Computed values

According to LAK on r²SCAN geometries, an In atom (bonded to 5 O; 3.22 Å from the defect) at an O vacancy holding one H (charge +1; as H on metal; the missing O was bonded to 2 In and 1 Zn; nearest metals Zn at 1.9 Å, In at 2.2 Å, In at 2.6 Å, Zn at 2.7 Å and In at 3.3 Å) in non-crystalline In-Zn oxide of metal composition In:Zn = 5:1 (remark: such values missed their lab check, which had only other elements; a learned potential made the glass; includes a lasting rearrangement of the glass) has an indium-115 quadrupolar coupling C_Q of -108 MHz.